Simulation summary

RbAgZrS3 (space group P21/m, No. 11) / r2SCAN+rVV10 / V/N: 24.2 A^3/atom